DFT results

Task: estimate the r2SCAN+rVV10 shifted to the HSE06 gap result for C₁₄H₁₂BrClN₂O₄ (P2₁).
Answer: zero-frequency electronic refractive index 1.75, clamped-ion dielectric permittivity ε(∞) 3.05, refractive index at a wavelength of 589 nm 1.79, zero-frequency electronic birefringence Δn(0) 0.046, Δn(589 nm) 0.054 and reciprocal dispersive power 25

Q: What does r2SCAN shifted to the HSE06 gap give for N₆WZr₃ (Cmc2₁)?
A: The zero-frequency electronic refractive index is 2.86, the clamped-ion dielectric permittivity ε(∞) is 8.20, the refractive index at a wavelength of 589 nm is 3.07, the zero-frequency electronic birefringence Δn(0) is 0.156, the Δn(589 nm) is 0.203 and the reciprocal dispersive power is 11.

Q: What does r2SCAN shifted to the HSE06 gap give for AsBaO₅Sc (C2/c)?
A: The zero-frequency electronic refractive index is 1.82, the clamped-ion dielectric permittivity ε(∞) is 3.32, the refractive index at a wavelength of 589 nm is 1.85, the zero-frequency electronic birefringence Δn(0) is 0.124, the Δn(589 nm) is 0.135 and the reciprocal dispersive power is 44.

Q: What does r2SCAN+rVV10 shifted to the HSE06 gap give for FI₂Np (R3m)?
A: The zero-frequency electronic refractive index is 2.10, the clamped-ion dielectric permittivity ε(∞) is 4.43, the refractive index at a wavelength of 589 nm is 2.18, the zero-frequency electronic birefringence Δn(0) is 0.040, the Δn(589 nm) is 0.035 and the reciprocal dispersive power is 15.

Task: estimate the r2SCAN+U+rVV10 shifted to the HSE06 gap result for Cl₆HgMn (R-3m).
Answer: zero-frequency electronic refractive index 1.92, clamped-ion dielectric permittivity ε(∞) 3.70, refractive index at a wavelength of 589 nm 2.52, zero-frequency electronic birefringence Δn(0) 0.031, Δn(589 nm) 0.560 and direct absorption onset at α = 1 μm⁻¹ 2.00 eV

Q: What does r2SCAN shifted to the HSE06 gap give for In₅S₁₂Y₃ (P2₁/m)?
A: The zero-frequency electronic refractive index is 2.61, the clamped-ion dielectric permittivity ε(∞) is 6.79, the refractive index at a wavelength of 589 nm is 2.82, the zero-frequency electronic birefringence Δn(0) is 0.069, the Δn(589 nm) is 0.101 and the direct absorption onset at α = 1 μm⁻¹ is 2.55 eV.

Task: estimate the r2SCAN+rVV10 shifted to the HSE06 gap result for Bi2Sn2S5 (P-3m1).
Answer: zero-frequency electronic refractive index 4.22, clamped-ion dielectric permittivity ε(∞) 17.8, refractive index at a wavelength of 589 nm 4.62, zero-frequency electronic birefringence Δn(0) 0.194, Δn(589 nm) 0.520 and direct absorption onset at α = 1 μm⁻¹ 0.87 eV

Task: estimate the r2SCAN+rVV10 shifted to the HSE06 gap result for CaEu₂I₆ (P-31m).
Answer: zero-frequency electronic refractive index 1.87, clamped-ion dielectric permittivity ε(∞) 3.49, refractive index at a wavelength of 589 nm 1.92, zero-frequency electronic birefringence Δn(0) 0.022, Δn(589 nm) 0.030 and reciprocal dispersive power 22

Q: What does r2SCAN shifted to the HSE06 gap give for KVOF4 (P21/c)?
A: The zero-frequency electronic refractive index is 1.63, the clamped-ion dielectric permittivity ε(∞) is 2.67, the refractive index at a wavelength of 589 nm is 1.66, the zero-frequency electronic birefringence Δn(0) is 0.100, the Δn(589 nm) is 0.107 and the reciprocal dispersive power is 37.

Q: What does r2SCAN+U+rVV10 shifted to the HSE06 gap give for MgMnBr4 (P2/m)?
A: The zero-frequency electronic refractive index is 1.89, the clamped-ion dielectric permittivity ε(∞) is 3.57, the refractive index at a wavelength of 589 nm is 1.93, the zero-frequency electronic birefringence Δn(0) is 0.036, the Δn(589 nm) is 0.040 and the reciprocal dispersive power is 34.

Task: estimate the r2SCAN+rVV10 shifted to the HSE06 gap result for C₁₄H₁₄CoO₇ (C2/c).
Answer: zero-frequency electronic refractive index 1.73, clamped-ion dielectric permittivity ε(∞) 2.99, refractive index at a wavelength of 589 nm 1.76, zero-frequency electronic birefringence Δn(0) 0.386, Δn(589 nm) 0.430 and reciprocal dispersive power 30

Task: estimate the r2SCAN shifted to the HSE06 gap result for CrCuSe₃Sr (P2₁/m).
Answer: zero-frequency electronic refractive index 2.91, clamped-ion dielectric permittivity ε(∞) 8.45, refractive index at a wavelength of 589 nm 3.46, zero-frequency electronic birefringence Δn(0) 0.266, Δn(589 nm) 0.412 and direct absorption onset at α = 1 μm⁻¹ 1.17 eV

Task: estimate the r2SCAN+rVV10 shifted to the HSE06 gap result for RbCaNpCl6 (P-31c).
Answer: zero-frequency electronic refractive index 1.61, clamped-ion dielectric permittivity ε(∞) 2.60, refractive index at a wavelength of 589 nm 1.63, zero-frequency electronic birefringence Δn(0) 0.035, Δn(589 nm) 0.040 and reciprocal dispersive power 45

Task: estimate the r2SCAN shifted to the HSE06 gap + spin-orbit coupling result for Cs₄GePbZn₂ (Amm2).
Answer: zero-frequency electronic refractive index 3.15, clamped-ion dielectric permittivity ε(∞) 9.89, refractive index at a wavelength of 589 nm 3.45, zero-frequency electronic birefringence Δn(0) 0.726, Δn(589 nm) 0.950 and direct absorption onset at α = 1 μm⁻¹ 1.06 eV

Q: What does r2SCAN shifted to the HSE06 gap give for LiBaPO4 (P31c)?
A: The zero-frequency electronic refractive index is 1.64, the clamped-ion dielectric permittivity ε(∞) is 2.67, the refractive index at a wavelength of 589 nm is 1.65, the zero-frequency electronic birefringence Δn(0) is 0.012, the Δn(589 nm) is 0.013 and the reciprocal dispersive power is 70.

Task: estimate the r2SCAN shifted to the HSE06 gap result for wurtz-kesterite Ag₂S₄SiZn.
Answer: zero-frequency electronic refractive index 2.36, clamped-ion dielectric permittivity ε(∞) 5.59, refractive index at a wavelength of 589 nm 2.48, zero-frequency electronic birefringence Δn(0) 0.048, Δn(589 nm) 0.055 and reciprocal dispersive power 16

Task: estimate the r2SCAN shifted to the HSE06 gap result for Al₄MgS₇ (Pmn2₁).
Answer: zero-frequency electronic refractive index 2.07, clamped-ion dielectric permittivity ε(∞) 4.29, refractive index at a wavelength of 589 nm 2.14, zero-frequency electronic birefringence Δn(0) 0.050, Δn(589 nm) 0.059 and reciprocal dispersive power 23

Task: estimate the r2SCAN shifted to the HSE06 gap result for Ce₂Na₃S₆Sm (C2/m).
Answer: zero-frequency electronic refractive index 2.07, clamped-ion dielectric permittivity ε(∞) 4.28, refractive index at a wavelength of 589 nm 2.13, zero-frequency electronic birefringence Δn(0) 0.112, Δn(589 nm) 0.132 and reciprocal dispersive power 20

Q: What does r2SCAN+rVV10 shifted to the HSE06 gap give for Bi₂K₃ScTe₆ (C2/m)?
A: The zero-frequency electronic refractive index is 3.09, the clamped-ion dielectric permittivity ε(∞) is 9.56, the refractive index at a wavelength of 589 nm is 4.08, the zero-frequency electronic birefringence Δn(0) is 0.466, the Δn(589 nm) is 1.345 and the direct absorption onset at α = 1 μm⁻¹ is 2.31 eV.

Q: What does r2SCAN+rVV10 shifted to the HSE06 gap give for C₂H₃CuN₄ (P2₁/c)?
A: The zero-frequency electronic refractive index is 1.89, the clamped-ion dielectric permittivity ε(∞) is 3.56, the refractive index at a wavelength of 589 nm is 1.93, the zero-frequency electronic birefringence Δn(0) is 0.276, the Δn(589 nm) is 0.298 and the reciprocal dispersive power is 25.

Q: What does r2SCAN shifted to the HSE06 gap + spin-orbit coupling give for rubidium silver bismuth chloride (Rb₂AgBiCl₆) (I4/m)?
A: The zero-frequency electronic refractive index is 1.99, the clamped-ion dielectric permittivity ε(∞) is 3.96, the refractive index at a wavelength of 589 nm is 2.13, the zero-frequency electronic birefringence Δn(0) is 0.025, the Δn(589 nm) is 0.035 and the reciprocal dispersive power is 7.2.

Q: What does r2SCAN shifted to the HSE06 gap + spin-orbit coupling give for CaI₈Li₆ (Fm-3m)?
A: The zero-frequency electronic refractive index is 1.99, the clamped-ion dielectric permittivity ε(∞) is 3.97, the refractive index at a wavelength of 589 nm is 2.05, the reciprocal dispersive power is 25, the direct absorption onset at α = 1 μm⁻¹ is 4.95 eV and the calculated energy difference ΔE (absorption onset minus band gap) is 0.13 eV.

Q: What does r2SCAN shifted to the HSE06 gap give for ClO₃SeTm (Pnma)?
A: The zero-frequency electronic refractive index is 1.79, the clamped-ion dielectric permittivity ε(∞) is 3.22, the refractive index at a wavelength of 589 nm is 1.82, the zero-frequency electronic birefringence Δn(0) is 0.092, the Δn(589 nm) is 0.100 and the reciprocal dispersive power is 42.

Q: What does r2SCAN shifted to the HSE06 gap give for AgF₆MgY (P4₂nm)?
A: The zero-frequency electronic refractive index is 1.48, the clamped-ion dielectric permittivity ε(∞) is 2.20, the refractive index at a wavelength of 589 nm is 1.49, the zero-frequency electronic birefringence Δn(0) is 0.025, the Δn(589 nm) is 0.026 and the reciprocal dispersive power is 78.